Within MACE-MPA-0 (machine-learned potential), the (100) facet of Cu<sub>2</sub>Ru<sub>3</sub>O<sub>8</sub> in C2/m (9.4 Å thick film) is found to have a surface energy of 0.3 J/m2.
The (010) facet of ordered Ga<sub>0.8</sub>Al<sub>0.2</sub>As<sub>0.2</sub>Sb<sub>0.8</sub> in Cm (4.3 Å thick film) was studied in r2SCAN meta-GGA, where its electron affinity equals 3.8 eV.
Within HSE06 hybrid DFT, the (11-20) surface of Li6AsSb in P-6m2 (4.5 Å film) is found to have a computed smallest direct gap of 1.472 eV.
Within DD-PBE0, a neutral titanium antisite on the germanium site (Ti<sub>Ge</sub>) (site 2 of 2) in ordered Hf<sub>0.5</sub>Ti<sub>0.5</sub>GeO<sub>4</sub> in Cm (36-atom supercell) is found to have a computed widest gap near the Fermi level of 5.112 eV and a computed gap between filled and empty levels of 5.112 eV.
Within DFT (PBEsol), tantalum substituting for zinc (Ta<sub>Zn</sub>) in chalcopyrite ZnSnAs<sub>2</sub> (site fraction 1/8) (remark: doubtful: the moment doesn't fit the electron count, so bands are partly filled on this k-mesh) is found to have a net spin moment of the cell of 1.667 μB and a largest spin moment on one atom of 0.587 μB.
The (010) facet of ZnGaNO in Pmc2<sub>1</sub> (5.6 Å thick film) was studied in r2SCAN meta-GGA, where its ionization energy equals 6.1 eV.
Within DFT (PBEsol), lead substituting for indium (Pb<sub>In</sub>) (site 1 of 2) in Sc<sub>2</sub>In<sub>3</sub>AlN<sub>6</sub> in P2/m (site fraction 1/6) is found to have a substitution energy of 2.1 eV.
A neutral molybdenum antisite on the iridium site (Mo<sub>Ir</sub>) in ZrTiMoIr in F-43m (32-atom supercell) was studied in r2SCAN meta-GGA, where its mean outward shift of the defect site's first shell of neighbours equals 0.021 Å and its largest shift of a host atom equals 0.025 Å.
The (010) facet of Li<sub>2</sub>CdGeS<sub>4</sub> in Pmn2<sub>1</sub> (13.6 Å thick film) was studied in r2SCAN meta-GGA, where its ionization energy equals 6.3 eV.
Co2IrPtAl12 in Pm was studied in r2SCAN meta-GGA, where its net moment equals 0.2 μB/atom.
Within DFT (PBEsol), silicon substituting for antimony (Si<sub>Sb</sub>) in Li<sub>3</sub>SbS<sub>3</sub> in R-3 (site fraction 1/4) (remark: doubtful) is found to have a computed widest gap near the Fermi level of 0.891 eV.
CaLaNi<sub>4</sub>Ge<sub>2</sub> in P-6m2 was studied in r2SCAN meta-GGA, where its density of states within about 0.2 eV of the Fermi level equals 0.592 states/eV per atom.
Bi substituting for Sn in PbSnS3 in Pnma (1 in 8) was studied in r2SCAN+rVV10, where its largest spin moment on one atom equals 0.112 μB.
Cs4CuAgAs2 in C2/m was studied in PET-MAD-S 1.6 (machine-learned potential), where its transverse speed of sound in a polycrystal equals 1.206 km/s and its elastic Debye temperature equals 121.6 K.
Within DFT (PBEsol), a (010) film of Nb2C (about 8 Å thick, with Ti for the outermost Nb) is found to have a mean distance to the nearest neighbour of 2.088 Å, a height between the outermost atoms of 6.015 Å and a distance from a replaced site to the nearest atom of the rest of the film of 2.029 Å.
Within PET-MAD-S 1.6 (machine-learned potential), the neutral silicon vacancy (V<sub>Si</sub>) (site 1 of 7) in ordered Ge<sub>0.5625</sub>Si<sub>0.4375</sub> in Cm (48-atom cell, Si-rich growth conditions) is found to have a defect formation energy of 2.9 eV.
Within r2SCAN meta-GGA, the neutral calcium vacancy (V<sub>Ca</sub>) in Ca<sub>2</sub>Ag<sub>3</sub>Ga<sub>4</sub>Al in P-4m2 (vs. pure elements, 30 atoms/cell) is found to have a defect formation energy of 3.2 eV.
Silicon substituting for gallium (Si<sub>Ga</sub>) in NiGaSn in F-43m (site fraction 1/8) was studied in DFT (PBEsol), where its density of states within about 0.4 eV of the Fermi level equals 0.354 states/eV per atom.
The neutral cobalt vacancy (V<sub>Co</sub>) in ZrCo<sub>3</sub>Si<sub>2</sub> in P6/mmm (36-atom supercell) was studied in DFT (PBEsol), where its density of states within about 0.4 eV of the Fermi level equals 0.716 states/eV per atom.
Within rMS-RPBEl, Ba<sub>3</sub>Sr<sub>2</sub>Ca in Cmmm is found to have a density of states within about 0.2 eV of the Fermi level of 1.423 states/eV per atom.
Within HISS, a two-dimensional crystal of ordered Ga<sub>0.5</sub>Al<sub>0.5</sub>Se<sub>0.5</sub>S<sub>0.5</sub> in P-3m1 (layer count 1) is found to have a computed band gap of 3.2 eV.
The (11-20) facet of SnSi<sub>8</sub>C in R3m (3.8 Å thick film) was studied in HISS, where its computed band gap equals 1.3 eV.
The (101) facet of Nb<sub>5</sub>Ir<sub>4</sub>Rh in P4/mmm (8.4 Å thick film) was studied in HSE06 hybrid DFT, where its work function equals 4.1 eV.
The (110) facet of Fe<sub>5</sub>PtPd<sub>3</sub>Ni in P4mm (3.7 Å thick film) was studied in HSE06 hybrid DFT, where its computed band gap equals 0.0 eV.
V<sub>2</sub>MoB<sub>4</sub> in Immm was studied in OFR2 (remark: doubtful: it includes the strain energy of another functional's geometry), where its energy of formation equals -0.7 eV/atom.
Within r2SCAN+SOC, aluminum substituting for niobium (Al<sub>Nb</sub>) in cubic BaNbO<sub>3</sub> (site fraction 1/7) (remark: doubtful: it includes the strain energy of another functional's geometry) is found to have a substitution energy of -0.8 eV.
YNb2Ru3 in P4/mmm was studied in PET-OMAD-S (machine-learned potential), where its energy of formation equals -0.3 eV/atom.
Zr substituting for Ta (site 2 of 2) in Ta3N5 in Cmcm (1 in 18) was studied in PET-MAD-S 1.6 (machine-learned potential), where its substitution energy equals -0.5 eV.
Within HSE06 hybrid DFT, antimony substituting for tellurium (Sb<sub>Te</sub>) in a sheet of WTe<sub>2</sub> (site fraction 1/24) (remark: doubtful) is found to have a work function of 5.0 eV.
Cobalt substituting for magnesium (Co<sub>Mg</sub>) in MgCN<sub>2</sub> in R-3m (site fraction 1/16) was studied in HSE06 hybrid DFT, where its computed widest gap near the Fermi level equals 4.050 eV.
LiAg<sub>3</sub>ZrSe<sub>4</sub> in P-43m was studied in SevenNet-0 (machine-learned potential), where its energy of formation equals -0.7 eV/atom.
Within DFT (PBEsol), a neutral hafnium antisite on the iron site (Hf<sub>Fe</sub>) in ordered Hf<sub>0.5</sub>Ti<sub>0.5</sub>FeIrGa in P-4m2 (vs. pure elements, 32 atoms/cell) is found to have a defect formation energy of 1.8 eV.